Computed values

According to DFT (r2SCAN), P on the O site (site 4 of 5) in AsFeHLiO5 (P-1, #2) (1 out of 20) (remark: not the ground state) has a net spin moment of the cell of 19 μB and a largest spin moment on one atom of 4.119 μB.